Ir4Rh (C2/m), Pd substituting for Rh, 1 in 6 | HSE03 | DOS within ~0.4 eV of E<sub>F</sub> 0.831 states/eV per atom